Al at the Mg position in Hf2MgO5 [#63] was studied in r2SCAN with HSE06 band edges (remark: further charges may be stable), where its charge-state transition level (+/0) referenced to the VBM equals 5.40 eV and its charge-state transition level (+/0) under the CBM equals 1.05 eV.
An In vacancy defect in CaIn2S4 [#66] was studied in r2SCAN with HSE06 band edges, where its charge-state transition level (3+/2+) referenced to the VBM equals 0.29 eV, its charge-state transition level (3+/2+) under the CBM equals 2.82 eV, its charge-state transition level (2+/+) referenced to the VBM equals 0.86 eV, its charge-state transition level (2+/+) under the CBM equals 2.24 eV, its charge-state transition level (+/-) referenced to the VBM equals 1.50 eV and its charge-state transition level (+/-) under the CBM equals 1.61 eV.